According to PBEsol+SOC, the (100) surface of LaMnRuP2 [I-4m2] (4.0 Å film) has an average DOS within approximately ±0.2 eV of the Fermi level of 0.577 states/eV per atom, a largest single-site spin moment (m<sub>max</sub>) of 2.007 μB and a largest orbital moment magnitude on any atom of 0.020 μB.